Calculated properties

rev-vdW-DF2 gives the reaction Mo(HN(CH3)2)(N(CH3)2)2(NH)* → Mo(N(CH3)2)2(NH)* + HN(CH3)2* on Mo/N-terminated β-Mo2N(001) (remark: the barrier may be too low, as DFT didn't follow the whole path) a length of the breaking Mo-N bond in the transition state of 3.63 Å, an abs(ν$_{imag}$) at the TS, rigid slab of 33 cm^-1, a q$_{Bader}$(ads) at the TS of -0.75 e and a ZPVE correction to the forward barrier height of -0.08 eV.
PBE0-D3(BJ) predicts that the gas-phase reaction [Mo(NH2)4]2 → 2 Mo(NH2)4 (remark: not checked against measurements; the functionals disagree widely) has a heat of dissociation at 298 K of 221.5 kJ/mol and an entropy change of the reaction at 298 K and 1 bar of 215 J/(mol K).
DD-r2SCAN gives the Zr-vacancy pair (Zr$_\text{Hf}$–V$_\text{O}$) in m-hafnium oxide (on the O site with 4 Hf neighbours at a mean 2.20 Å, net spin 0 μB at charge 0 and 1 μB at charge -1) (remark: the host also self-traps holes; such values missed their lab check) a luminescence band width at 0 K for capture of a hole by the defect with charge -1 of 0.49 eV.
DFT-r2SCAN predicts that Rh on Ta's site in amorphous Ta50C25N25 (mean over sites) (remark: not checked against measurements; a learned potential made the glass) has a substitution energy relative to bulk Rh and bulk Ta of 1.06 eV.
DFT-PBEsol gives the band of the C-C stretch of CH bonded to two C and Hf (the higher in wavenumber of 2 such; 2 modes per cell) at the reacting site after the step O-H* + O-Hf(C5H5)(NMe2)2* → (O)2Hf(C5H5)(NMe2)* + HNMe2 (earlier: HfCp(NMe2)3 binds at O-H and loses NMe2 as HNMe2) on amorphous SiO$_2$ surface with 4.1 OH groups per nm² (1.5 nm² cell) (remark: not checked against measurements; one small patch, and a learned potential made the glass; the product may have lower forms) a per-cell infrared absorption intensity for light polarized normal to the surface of 0.0 km/mol.
rev-vdW-DF2 gives SiHF2 adsorbed on Si-terminated tetragonal WSi2(112) (remark: this method missed its lab check) a formation energy referenced to gas-phase HF, SiH$_4$ and H$_2$ of -3.26 eV.
PBEsol on r2SCAN+rVV10 geometries predicts that the (11$\bar{2}$0)-oriented 180° domain wall in Al$_{0.500}$Mg$_{0.250}$Ti$_{0.250}$N with the wurtzite structure (the armchair inversion boundary, one random arrangement of 240 sites) (remark: not checked against measurements) has an E$_{DW}$ of 197 mJ/m² and a mean ΔE$_{DW}$,mig (flat wall, single step) of 140 mJ/m².
PBEsol Born charges gives the cell's unreacted Si-H bonds (7, held in place) around the step Si-H* + Hf(NEtMe)4 → Si-NEtMe* + HfH(NEtMe)3 on Si(100)-(2×1), with one H on each dimer atom (1.2 nm² cell) (remark: not checked against measurements; the product may have lower forms; rough, from few k-points) a total IR int. of their str. modes (after step, out-of-plane E-field) of 86 km/mol.
RPBE//r2SCAN+rVV10 predicts that the reaction C6H13S* + H2O → HexSH + OH* at a full inhibitor layer of hexanethiol (bound by HexSH → C6H13S* + ½ H2; 5.7 per nm²) on clean Ru(0001) surface (1.57 nm² cell) (remark: r2SCAN+rVV10 missed its lab check on layers' densities and losses) has an adsorbed-product state energy with respect to the isolated reactants of 1.72 eV, a reaction energy to the fully separated products, referenced to the separated reactants of 0.60 eV, a reaction energy from the separated reactants to the separated products, with the surface annealed of 0.91 eV and a by-product desorption energy of -1.12 eV.
HSE06 on r2SCAN geometries gives an O atom (bonded to 1 In, 1 Ga and 2 Zn; to 1 Ga and 2 Zn without the defect; 2.64 Å from the defect) at an O vacancy holding two H (charge 0; as two H on metals; the missing O was bonded to 3 Ga; nearest metals Ga at 1.6 Å, Ga at 2.1 Å, Ga at 2.8 Å, Ga at 2.9 Å and Zn at 3.3 Å) in a-InGaZnO$_4$ obtained at a quenching rate of 3 K ps⁻¹ (remark: such values missed their lab check; a learned potential made the glass; includes a lasting rearrangement of the glass) a ¹⁷O quadrupole coupling C_Q (eQV_zz/h) of 2.40 MHz.
r2SCAN+rVV10 predicts that Sr-Zr co-doped wurtzite GaN with 8.33% Sr and 8.33% Zr on the cation sites (stress-free, one quasi-random Ga40Sr4Zr4N48 cell) has a crystal volume per cation-sublattice site of 24.51 Å3, an axial ratio of 1.603 and a mean wurtzite internal parameter u of 0.3811.
DFT-PBEsol predicts that the step running along the [011] direction on the (100) facet of copper [Fm$\bar{3}$m] (unreconstructed, one layer high, from the vicinal (7 -1 1) surface with terraces 8.8 Å wide) (remark: the same calculation in r2SCAN+rVV10 missed its lab check) has a step energy per repeat unit along the edge of 166 meV and an E$_{step}$ per unit length of 65.6 meV/Å.
DFT-r2SCAN gives Sn on Al's site in InAl7N8 [Cm] (an ordered alloy, on the 2a site with 4 N neighbours at a mean 1.91 Å) a number of unpaired electrons in the +1 charge state of 0.0 and a number of unpaired electrons in the 0 charge state of 1.
DFT-PBEsol gives interstitial N in a stack of monoclinic ZrO2(010) between TiN(001) electrodes (2.0 Å from the electrode's outer plane at interface 1, 9.2×10¹³ per cm²) (remark: one site in one model; the defect moves or rebonds away from this site) an electrons donated by the defect to the electrode (Bader) of -1.03 and a net Bader charge of the N atom of -1.57 e.
DFT-PBEsol gives anatase TiO2 with 1 Bi for Ti and 1 F for O in 8 formula units (lowest arrangement found, stress-free, space group P1, the ideal anatase cell's axes a ≤ b, single domain at 0 K and fixed strain) (remark: the same calculation in r2SCAN+rVV10 missed its lab check; functionals give different space groups; seems to include a switch that may be irreversible; the cell is polar, so this may be a frozen ferroelectric's response) a dielectric constant along b between fields of ±1 MV/cm of 127, a polarization change ΔP along b under a field of 1 MV/cm applied in the stiffer sense of 7.57 μC cm⁻², a volumetric capacitive energy density at 1 MV cm⁻¹ along b, for the field sign giving the smaller induced polarization of 3.43 J/cm³, an induced polarization along b at 1 MV/cm for the field polarity with the larger response of 14.81 μC cm⁻² and a stored energy density ∫E dP from 0 to 1 MV/cm along b, on the softer side of the P–E curve of 3.79 J/cm³.
one-shot HSE06 on r2SCAN+rVV10 orbitals and geometries gives a free-standing (111) film of 5 cation layers cut from monoclinic (P21/c) ZrO2 (with 1 × (O replaced by 2 Cl) on each face per 49 Å² cell) (remark: not checked against measurements; the k-mesh can miss a band edge) a bulk-based electron affinity of the surface with the higher vacuum level of 4.00 eV and an EA (bulk band edge, lower-vacuum-level surface) of 3.63 eV.
TASK on r2SCAN geometries gives SnO2 (P42/mnm) with Cl on 1.04% of the O sites (5.7×10²⁰ cm⁻³) (periodic array of neutral dopants, at the undoped r2SCAN lattice, site symmetry mm2, no spin-orbit coupling) (remark: not checked against measurements; another form is close in energy, and other methods may prefer it) a doped-to-undoped band velocity ratio at the Fermi surface, corrected for supercell band folding of 0.99, a spectral weight of the unfolded band at the Fermi surface of 98 %, a projection of the band onto Cl atoms at the Fermi surface of 0.7 % and a percentage contribution of the replaced atom to the undoped band at the Fermi level of 0.5 %.
PBEsol (partly with r2SCAN force constants) + T-matrix and Boltzmann transport predicts that a Sn dopant on an As site (Sn$_\text{As}$) in zinc-blende gallium arsenide [F$\bar{4}$3m] (charge -1, no free-carrier scattering, 1e20 defects/cm³) (remark: the same calculation in r2SCAN missed its lab check on dopants that give free carriers; the defect's scattering is probably a little low) has an average phonon-defect relaxation rate 1/τ at 0.5 THz, force-constant change only of 0.012 ns⁻¹, an average phonon-defect relaxation rate 1/τ at 1 THz, force-constant change only of 0.27 ns⁻¹, an average phonon-defect relaxation rate 1/τ at 1.5 THz, force-constant change only of 4.3 ns⁻¹, an average phonon-defect relaxation rate 1/τ at 2 THz, force-constant change only of 55 ns⁻¹, an average phonon-defect relaxation rate 1/τ at 3 THz, force-constant change only of 35 ns⁻¹ and an average phonon-defect relaxation rate 1/τ at 4 THz, force-constant change only of 0.96 ns⁻¹.
PBE0-D3(BJ)//ωB97X-D3(BJ) gives the gas-phase dissociation InEtCl2 → InEtCl + Cl (remark: not checked against measurements) a dissociation energy at 0 K of 3.82 eV.
r2SCAN+rVV10 predicts that perovskite-phase LaScO$_3$ ((001) film at +1% biaxial strain, space group P21/m) (remark: not checked against measurements) has an average La–ligand bond length of 2.523 Å, a min. La bond length of 2.383 Å, an effective coordination number (ECN) of lanthanum of 6.5, a maximum displacement of lanthanum atoms from their ideal sites of 0.26 Å, an average Sc–ligand bond length of 2.108 Å and a min. Sc bond length of 2.081 Å.
RPBE at r2SCAN's lattice gives a P dopant on a Si site (P$_\text{Si}$) in beta-silicon nitride (charge -1, Cs symmetry) (remark: further local modes may be missing) a mean P–N distance (defect P to 3 N neighbours) of 1.765 Å.
DFT-r2SCAN gives a Cl dopant on an O site (Cl$_\text{O}$) in tetragonal barium titanate [P4mm] (on the 1b site with 2 Ti neighbours at a mean 2.05 Å) (remark: the perfect host is probably unstable at 0 K) a chlorine Bader net charge at a total defect charge of +1 of -0.73 e.
RPBE//rev-vdW-DF2 predicts that the reaction MoO(OH)F2* + H* → MoOF2* + H2O* on Mo(110) (remark: the saddle is only one stage's, and another may be higher; DFT didn't follow the whole path) has an E$_a$ relative to separately adsorbed reactants of 1.65 eV.
HSE06//r2SCAN+rVV10 gives F-covered InP(110) at a coverage of 16.3 F atoms/nm², starting from the clean surface (1.47 nm² cell) (remark: a rebuilt layer, which a real surface needn't reach; r2SCAN+rVV10 missed its lab check on level shifts) a highest occupied energy level in the top half of the slab with respect to vacuum of -6.63 eV and a LUMO energy of the top half of the slab with respect to the vacuum level of -4.39 eV.
harmonic transition-state theory on optB88-vdW//rev-vdW-DF2 gives SiCl$_2$OCH(CH$_2$N(CH$_3$)$_2$)(CH$_3$)* → SiClOCH(CH$_2$N(CH$_3$)$_2$)(CH$_3$)* + Cl* on the Ni-terminated δ-Ni$_2$Si(100) surface (b < a < c) (remark: the same calculation in rev-vdW-DF2 missed its lab check on barriers) a log10 of the forward rate coefficient in s⁻¹ at 200 °C of 10.1, a log10 of the forward rate coefficient in s⁻¹ at 300 °C of 10.6, a log10 of the forward rate coefficient in s⁻¹ at 400 °C of 10.9 and a 300 °C reverse rate constant per site at unit coverages, log10(k/s⁻¹) of 8.9.
PBE0-D3(BJ)//ωB97X-D3(BJ) gives the gas-phase dissociative ionization e⁻ + CF3COMe → CH3C(O)CF2 + F⁺ + 2 e⁻ (parent molecule: 1,1,1-trifluoroacetone) a thermochemical reaction threshold ΔE(0 K) of 22.15 eV.
rev-vdW-DF2//r2SCAN+rVV10 gives the reaction In* + 3 HCl(g) + PEt3(g) → In vacancy holding 3 H + InCl3(PEt3)(g) at a top In atom (originally bonded to 5 O) on bare bixbyite In2O3(111) (1.78 nm² cell) (remark: not checked against measurements; the last uptake includes an O atom's return to its site) an energy of the overall reaction per atom removed of -2.82 eV.
r2SCAN with HSE06 band edges predicts that interstitial Ar (Ar$_\text{i}$) in bixbyite yttrium oxide (remark: the carriers may be the host's own; a lower state may be missing; a further charge may be stable) has a lowest stable net charge of 0.00 e.
ωB97X-D3(BJ) predicts that the homogeneous gas-phase silylation step SiH$_2$Cl$_2$ + SiH$_4$ → SiH$_3$SiHCl$_2$ + H$_2$ has a Si-Si distance (new bond in the first product) of 2.32 Å, a Si-Si Mayer bond order (new bond in the first product) of 0.93, a Hirshfeld partial charge on Si at the reaction center of the first product of 0.26 e, a r(H-H) for the newly formed bond in product 2 of 0.76 Å and a Mayer bond order of the newly formed hydrogen–hydrogen bond in the second product of 1.00.
scalar-relativistic r2SCAN gives the Cr–Rb pair (neutral atoms, isolated) (lowest electronic state found, spin-unrestricted) a number of unpaired electrons (n$_α$ − n$_β$) at r = 0.25 Å of 1, a number of unpaired electrons (n$_α$ − n$_β$) at r = 0.3 Å of 1, a number of unpaired electrons (n$_α$ − n$_β$) at r = 0.35 Å of 3, a number of unpaired electrons (n$_α$ − n$_β$) at r = 0.4 Å of 3, a number of unpaired electrons (n$_α$ − n$_β$) at r = 0.45 Å of 3 and a number of unpaired electrons (n$_α$ − n$_β$) at r = 0.5 Å of 3.
DLPNO-CCSD(T)/CBS//B3LYP-D4 plus ωB97M-V/SMD solvation with no outer waters predicts that [MoO$_2$(O$_2$)(H$_2$O)$_2$](aq) + H$_2$O$_2$(aq) = [MoO(O$_2$)$_2$(H$_2$O)$_2$](aq) + H$_2$O (ligand, in any protonation state: peroxide) (remark: not checked against measurements, and ωB97M-V/SMD's mean absolute error on binding constants is 8.1 log units) has a common logarithm of the reaction equilibrium constant at 25 °C of 7.6.
ωB97M-V/SMD//B3LYP-D4 with no outer waters predicts that Fe(OH)(H$_2$O)$_5$²⁺ (aq) (octahedral, sextet) has an intrinsic atomic orbital (IAO) charge of the Fe atom of 1.92 e, an average H2O ligand charge (IAO) of 0.12 e, a hydroxide ligand IAO charge of -0.53 e, an IAO partial charge of the most positively charged hydrogen atom of 0.449 e and an unpaired spin population on the Fe atom of 4.31.